Computed values

ωB97M-V//ωB97X-D3(BJ) gives gaseous Rh(OH)2F4 (remark: the doublet is spin-contaminated, so the true gap may be twice this) a relative energy of the doublet state with respect to the quartet of 6.3 kJ/mol.